DFT results

compound & space group & functional & remark & result \\
\hline
CuSnNbS5 & P21/m & r2SCAN+rVV10 & or more & maximum directional electron effective mass 50 m_0 \\
Zn5Zr2Se4Cl10 & P2 & a calculation of effective masses (r2SCAN on HSE06+D3's structure, without spin-orbit coupling) & or more & maximum directional electron effective mass 50 m_0; maximum eigenvalue of the hole effective-mass tensor 50 m_0 \\
Si17N21 & C2/m & DFT-r2SCAN & or more & maximum directional electron effective mass 50 m_0; maximum eigenvalue of the hole effective-mass tensor 50 m_0 \\
strontium lead sulfide Sr3PbS4 & P4/mmm & DFT-r2SCAN & or more & maximum directional electron effective mass 50 m_0 \\
niobium dioxide bromide & P4/nmm & r2SCAN+rVV10 & or more & maximum directional electron effective mass 50 m_0; maximum eigenvalue of the hole effective-mass tensor 50 m_0 \\
Hf2SeS5 & Pm & a calculation of effective masses (r2SCAN on HSE06+D3's structure, without spin-orbit coupling) & or more & maximum directional electron effective mass 50 m_0 \\
α-sodium ferrite & - & r2SCAN+U & or more & maximum directional electron effective mass 50 m_0; maximum eigenvalue of the hole effective-mass tensor 50 m_0 \\
MoO3-II & P21/m & r2SCAN+D4 & or more & maximum directional electron effective mass 50 m_0; maximum eigenvalue of the hole effective-mass tensor 50 m_0 \\
lithium bismuth oxide Li11BiO7 & C2/c & DFT-r2SCAN & or more & maximum directional electron effective mass 50 m_0; maximum eigenvalue of the hole effective-mass tensor 50 m_0 \\
ScGeTe3 & R-3 & DFT-r2SCAN & or more & maximum directional electron effective mass 50 m_0 \\
magnesium titanium nitride MgTiN2 & Pmmn & DFT-r2SCAN & or more & maximum directional electron effective mass 50 m_0 \\
B4SeS3 & P3m1 & DFT-r2SCAN & or more & maximum directional electron effective mass 50 m_0 \\
lithium calcium tantalum oxide Li2CaTa2O7 & I4/mmm & a calculation of effective masses (r2SCAN on HSE06's structure, without spin-orbit coupling) & or more & maximum directional electron effective mass 50 m_0 \\
scandium oxyiodide & Pmmn & r2SCAN+D4 & or more & maximum directional electron effective mass 50 m_0; maximum eigenvalue of the hole effective-mass tensor 50 m_0 \\
Sr4GeS5 & P21/m & r2SCAN+rVV10 & or more & maximum directional electron effective mass 50 m_0; maximum eigenvalue of the hole effective-mass tensor 50 m_0 \\
sodium yttrium iodide NaYI4 & P2/m & DFT-r2SCAN & or more & maximum directional electron effective mass 50 m_0 \\
V2O5 & Cmcm & r2SCAN+rVV10 & or more & maximum directional electron effective mass 50 m_0; maximum eigenvalue of the hole effective-mass tensor 50 m_0 \\
Hf2NbHS6 & R3m & r2SCAN+D4 & or more & maximum directional electron effective mass 50 m_0; maximum eigenvalue of the hole effective-mass tensor 50 m_0 \\
potassium palladium oxide K2PdO2 & Immm & r2SCAN+rVV10 & or more & maximum directional electron effective mass 50 m_0; maximum eigenvalue of the hole effective-mass tensor 50 m_0 \\